Calculated properties

gas-phase reaction Al(N(CH3)2)(C2H5)2 → Al(C2H5)2 + N(CH3)2 / rev-vdW-DF2//PBE0-D3(BJ) (remark: not checked against measurements) / ΔH_r(T = 298 K) 370.2 kJ mol⁻¹
gas-phase reaction Ru(tmm)(CO)2 + Si(OH)(NH2)3 → RuH(OSi(NH2)3)(tmm)(CO)2, second reactant: a molecular model of a silanol on nitride; surface modeled: silicon nitride; tmm: trimethylenemethane / PBE0-D3(BJ)//ωB97X-D3(BJ) (remark: not checked against measurements; the pair has a much lower bound form, so the molecule may stay on the site instead; the new group bends back onto the metal, which a surface may not allow; a species has a lower, rearranged form; a species is a high-lying triplet, not what would really form) / ΔH_r(T = 298 K) 90.1 kJ mol⁻¹